Simulation summary

- wurtzite AlN with Sr on 12.5% of the cation sites and Si on 12.5% of the cation sites, stress-free, one quasi-random Al36Sr6Si6N48 cell, single domain: r²SCAN+rVV10 (remark: this method missed its lab check) piezoelectric charge constant d33 4.5 pm/V, piezoelectric charge constant d31 -2.0 pm/V, piezoelectric charge constant d15 -4.0 pm/V, effective thin-film piezoelectric constant d33,f, clamped in plane, along c 3.26 pm/V
- wurtzite GaN co-doped with Zn on 2.08% of cation sites and O on 2.08% of anion sites, stress-free, one quasi-random Ga47ZnN47O cell, single domain: r²SCAN+rVV10 (remark: this method missed its lab check) piezoelectric charge constant d33 2.7 pm/V, piezoelectric charge constant d31 -1.4 pm/V, piezoelectric charge constant d15 -3.3 pm/V, effective thin-film piezoelectric constant d33,f, clamped in plane, along c 2.01 pm/V